{"formula": "Zr2TeSe", "sg": "Pmc21", "xc": "MS-PBEl", "density of states within about 0.4 eV of the Fermi level [states/eV per atom]": 0.420}
{"formula": "Ta₂Zr₂SeSTe₆", "sg": "P3m1", "case": "1/1 SL", "xc": "rev-vdW-DF2", "density of states within about 0.4 eV of the Fermi level [states/eV per atom]": 0.465}
{"formula": "Co₂ZrSi₂ (cobalt zirconium silicide)", "sg": "I4/mmm", "xc": "revTPSS", "density of states within about 0.4 eV of the Fermi level [states/eV per atom]": 0.546}
{"formula": "SnTi₆GeN₂", "sg": "Amm2", "case": "1/1 SL", "xc": "r2SCAN+SOC", "density of states within about 0.4 eV of the Fermi level [states/eV per atom]": 0.587}
{"formula": "Ga-Ru-Ir compound Ga₂RuIr", "sg": "Fm-3m", "xc": "r²SCAN", "density of states within about 0.4 eV of the Fermi level [states/eV per atom]": 0.328}
{"formula": "A15 SnMo₃", "sg": "Pm-3n", "xc": "LDA", "density of states within about 0.4 eV of the Fermi level [states/eV per atom]": 0.589}
{"formula": "eta-Sn₄Au", "sg": "Ccce", "xc": "AM05", "density of states within about 0.4 eV of the Fermi level [states/eV per atom]": 0.446}
{"formula": "Ni₃Si (nickel silicide)", "sg": "Pm-3m", "xc": "LAK", "density of states within about 0.4 eV of the Fermi level [states/eV per atom]": 0.643}
{"formula": "Ti₂ON", "sg": "P4/mmm", "xc": "r²SCAN", "density of states within about 0.4 eV of the Fermi level [states/eV per atom]": 0.542}
{"formula": "MoW", "sg": "P4/nmm", "case": "4 + 4 superlattice", "xc": "r²SCAN", "density of states within about 0.4 eV of the Fermi level [states/eV per atom]": 0.525, "Poisson's ratio (Hill average)": 0.302, "longitudinal speed of sound in a polycrystal [km/s]": 5.688, "transverse speed of sound in a polycrystal [km/s]": 3.028, "elastic Debye temperature [K]": 401.7}
{"formula": "Li₄ReWS₆ (lithium rhenium tungsten sulfide)", "sg": "R32", "case": "2/2 SL", "xc": "LDA", "density of states within about 0.4 eV of the Fermi level [states/eV per atom]": 0.467}
{"formula": "SrCaNb2O6", "sg": "P4/mmm", "case": "1 + 1 superlattice", "xc": "vdW-DF-cx", "density of states within about 0.4 eV of the Fermi level [states/eV per atom]": 0.249}
{"formula": "CoRuNiAl", "sg": "P4/nmm", "case": "1 + 1 superlattice", "xc": "GGA-PBEsol", "density of states within about 0.4 eV of the Fermi level [states/eV per atom]": 1.178, "spin polarisation near the Fermi level [%]": -18.46, "largest spin moment on one atom [μB]": 1.060}
{"formula": "Zn₂Ni₂SrBaSi₂Ge₂", "sg": "C222", "case": "1/1 SL", "xc": "GGA-PBEsol", "density of states within about 0.4 eV of the Fermi level [states/eV per atom]": 0.454}
{"formula": "EuAgAs (europium silver arsenide)", "sg": "P6₃/mmc", "xc": "r²SCAN", "remark": "doubtful", "density of states within about 0.4 eV of the Fermi level [states/eV per atom]": 1.915}
{"formula": "Sn₄Ni₂Au₂PdCu", "sg": "P3m1", "case": "1/1 SL", "xc": "optPBE-vdW", "density of states within about 0.4 eV of the Fermi level [states/eV per atom]": 0.353}
{"formula": "Cr3Si-type Nb₃Sb", "xc": "LAK", "density of states within about 0.4 eV of the Fermi level [states/eV per atom]": 0.612}
{"formula": "Hf-Zr-Pt-Ni compound Hf₃Zr₃Pt₄Ni₂", "sg": "Pm", "case": "1/1 SL", "xc": "r²SCAN", "density of states within about 0.4 eV of the Fermi level [states/eV per atom]": 0.662}
{"formula": "Ag-Cu-In-Bi compound AgCu₂InBi₂", "sg": "P-4m2", "xc": "GGA-PBEsol", "density of states within about 0.4 eV of the Fermi level [states/eV per atom]": 0.364}
{"formula": "Zr₂SiGe₃", "sg": "Amm2", "xc": "WC", "density of states within about 0.4 eV of the Fermi level [states/eV per atom]": 0.772}
{"formula": "BaCo₂GaAs (barium cobalt gallium arsenide)", "sg": "Cmme", "case": "2/2 SL", "xc": "v2-sregTM", "density of states within about 0.4 eV of the Fermi level [states/eV per atom]": 0.672, "spin polarisation near the Fermi level [%]": 5.67, "largest spin moment on one atom [μB]": 0.413}
{"formula": "Mo-Mg compound Mo₃Mg", "sg": "Pm-3n", "xc": "r²SCAN", "density of states within about 0.4 eV of the Fermi level [states/eV per atom]": 0.788}
{"formula": "TaNbSe2S2", "sg": "Pm", "case": "2 + 2 superlattice", "xc": "rMS-RPBEl", "density of states within about 0.4 eV of the Fermi level [states/eV per atom]": 0.482}
{"formula": "NbWC₂ (niobium tungsten carbide)", "sg": "Pmc2₁", "case": "4/4 SL", "xc": "r²SCAN", "density of states within about 0.4 eV of the Fermi level [states/eV per atom]": 0.481}
{"formula": "Co4PdPtNi6", "sg": "P3m1", "case": "1 + 1 superlattice", "xc": "r²SCAN", "density of states within about 0.4 eV of the Fermi level [states/eV per atom]": 1.064, "spin polarisation near the Fermi level [%]": -74.25, "largest spin moment on one atom [μB]": 2.098}
{"formula": "Cs2MoBr6", "sg": "P-3m1", "xc": "r²SCAN", "density of states within about 0.4 eV of the Fermi level [states/eV per atom]": 0.341, "spin polarisation near the Fermi level [%]": 99.88, "largest spin moment on one atom [μB]": 1.766}
{"formula": "CoRu₂Sb (cobalt ruthenium antimonide)", "sg": "P4/mmm", "xc": "AM05", "remark": "not the ground state", "density of states within about 0.4 eV of the Fermi level [states/eV per atom]": 1.444, "spin polarisation near the Fermi level [%]": -34.39, "largest spin moment on one atom [μB]": 1.351}
{"formula": "SrNi₂Ge (strontium nickel germanide)", "sg": "R-3m", "xc": "AM05", "density of states within about 0.4 eV of the Fermi level [states/eV per atom]": 0.633}
{"formula": "La-Ce-Pt compound LaCePt₈", "sg": "P4/mmm", "case": "1/1 SL", "xc": "LDA+SOC", "density of states within about 0.4 eV of the Fermi level [states/eV per atom]": 1.238}
{"formula": "AgCuAs₂S₂", "sg": "Pmc2₁", "case": "1/1 SL", "xc": "LDA", "density of states within about 0.4 eV of the Fermi level [states/eV per atom]": 0.106}
{"formula": "YbPtSb (ytterbium platinum antimonide)", "sg": "F-43m", "xc": "MGGAC", "density of states within about 0.4 eV of the Fermi level [states/eV per atom]": 0.646}
{"formula": "FeCoSi", "sg": "Pnma", "xc": "optPBE-vdW", "density of states within about 0.4 eV of the Fermi level [states/eV per atom]": 1.000, "spin polarisation near the Fermi level [%]": -40.94, "largest spin moment on one atom [μB]": 1.836}